Computed values

compound & symmetry & system & theory & remark & result \\
\hline
Ti$_2$Al$_3$ intermetallic & I4/mmm, tetragonal & (100) facet, film thickness 7.0 Å & DFT (r2SCAN) & - & mean distance to the closest neighbouring atom 2.708 angstrom; extent of the slab's atomic coordinates along the surface normal 5.423 angstrom; shortest interatomic distance 2.624 angstrom \\
B$_3$N$_2$P & I$\bar{4}$m2, tetragonal & (100) facet, film thickness 6.9 Å & PBEsol+D3(BJ) & doubtful: it includes the strain energy of another functional's geometry & surface energy per unit area 1.91 J m⁻² \\
Mg$_4$AgCu intermetallic & I422, tetragonal & (100) facet, film thickness 13.0 Å & r2SCAN+rVV10 & - & surface energy per unit area 1.19 J m⁻² \\
HfCoNiSi$_3$ (hafnium cobalt nickel silicide) & R3m, rhombohedral & - & AM05 & - & density of electronic states g(E) within roughly 0.4 eV on either side of the Fermi level 0.392 states/eV per atom \\
TiNbCo$_4$Al$_2$ intermetallic & P4/mmm, tetragonal & - & MACE-MPA-0 (machine-learned potential) & - & volume 12.7 Å3/atom \\
Hf3C2Si & P63/mmc & - & PET-MAD-S 1.6 (machine-learned potential) & - & B$_0$ 173 GPa \\
Cr & Pm-3n & (111) surface, 5.5 Å film & DFT (r2SCAN) & doubtful & mean distance to the closest neighbouring atom 2.234 angstrom; shortest interatomic distance 2.218 angstrom \\
Au$_4$InSi (gold indium silicide) & P$\bar{1}$, triclinic & (100) facet, film thickness 4.5 Å & hybrid DFT (HSE06) & - & theoretical E$_{gap}$ 0.00 eV \\
CdHg$_2$Zn$_2$S$_5$ (cadmium mercury zinc sulfide) & R3m, rhombohedral & Al substituting for Cd, substitution level 1/4 & DFT-LDA & - & substitutional energy -0.78 eV \\
Co12Ni3Pd & P-6m2 & - & hybrid DFT (HSE06) & doubtful: the cells may be in different spin or electronic states, so their differences needn't come from the stated change & density of electronic states g(E) within roughly 0.4 eV on either side of the Fermi level 0.365 states/eV per atom; spin polarization near the Fermi level -46.72 %; maximum site-projected spin moment 2.021 μ_B \\
Y4CSeS2 & P2/m & B substituting for S (site 2 of 2), 1 in 8 & PET-MAD-S 1.6 (machine-learned potential) & - & substitutional energy 5.28 eV \\
CoVO$_4$ (cobalt vanadium oxide) & C2/m, monoclinic & (100) facet, film thickness 11.0 Å & hybrid DFT (HSE06) & - & surface energy per unit area 0.90 J m⁻² \\
SiGe2 & C2221 & - & DFT (r2SCAN) & - & Debye temperature from elastic constants 427.6 K \\
GdLuTi$_4$Ir$_4$ intermetallic & Cmmm, orthorhombic & - & SevenNet-0 (machine-learned potential) & doubtful: it relaxed to a cell whose proportions differ from the given one's by over 8% & B$_0$ 141 GPa \\
MnCo$_2$Ge (manganese cobalt germanide) & Fm$\bar{3}$m, cubic & Cr substituting for Mn, with 12.5% chromium & DFT (r2SCAN) & - & density of electronic states g(E) within roughly 0.4 eV on either side of the Fermi level 0.375 states/eV per atom; spin polarization near the Fermi level 64.21 %; net magnetic moment of the simulation cell (spin only) 39.1 μ_B; maximum site-projected spin moment 3.255 μ_B \\
TaRh$_2$Ga intermetallic & P4/mmm, tetragonal & - & PET-MAD-S 1.6 (machine-learned potential) & - & B$_0$ 206 GPa \\
RuPt$_4$Pd intermetallic & P4/mmm, tetragonal & (110) facet, film thickness 7.7 Å & DFT (r2SCAN) & - & surface energy per unit area 2.20 J m⁻² \\
MnIr$_3$ intermetallic & P$\bar{6}$m2, hexagonal & (11$\bar{2}$0) facet, film thickness 8.0 Å & DFT (r2SCAN) & - & magnetization M 0.79 μB per atom \\
FeCo$_3$Ni$_8$ intermetallic & P$\bar{3}$1m, trigonal & (10$\bar{1}$0) facet, film thickness 11.0 Å & DFT (PBEsol) & - & density of electronic states g(E) within roughly 0.2 eV on either side of the Fermi level 1.246 states/eV per atom; spin polarization near the Fermi level -72.62 %; maximum site-projected spin moment 2.744 μ_B \\
Bi$_2$SbSe$_3$ & P$\bar{3}$m1, trigonal & Sn substituting for Bi (site 2 of 2), substitution level 1/12 & BEEF-vdW & - & substitutional energy 0.01 eV \\
Mn$_2$FeNi intermetallic & I$\bar{4}$m2, tetragonal & - & DFT (r2SCAN) & doubtful: a reported test of magnetic order or of stability may not show what is said of it & maximum site-projected spin moment 3.644 μ_B \\
GeRu$_2$Sn & P4/mmm, tetragonal & neutral Ru vacancy, 32 atoms/cell & DFT (PBEsol) & - & density of electronic states g(E) within roughly 0.4 eV on either side of the Fermi level 0.364 states/eV per atom \\
Fe$_6$Co$_3$PtNi$_2$ intermetallic & P4/mmm, tetragonal & Zn substituting for Fe (site 2 of 3), with 8.33% zinc & DFT (r2SCAN) & - & density of electronic states g(E) within roughly 0.4 eV on either side of the Fermi level 0.647 states/eV per atom; spin polarization near the Fermi level -59.37 %; net magnetic moment of the simulation cell (spin only) 45.84 μ_B; maximum site-projected spin moment 3.062 μ_B \\
H$_2$Sr$_2$Te & I4/mmm, tetragonal & (100) facet, film thickness 8.2 Å & DFT (r2SCAN) & - & E$_{vac}$ − E$_{CBM}$ 1.55 eV \\